First-principles data

- tetragonal AuPt9Nb2 in P4/mmm, #123, neutral interstitial hydrogen atom, 24 atoms per supercell, pure elements as reference: r²SCAN+SOC (remark: doubtful: it includes the strain energy of another functional's geometry) formation energy 0.65 eV